Formula & Symmetry & Method & Calculated minimum direct energy gap [eV] \\
\hline
MgSiS3 & C2/c & HSE06 & 3.134 \\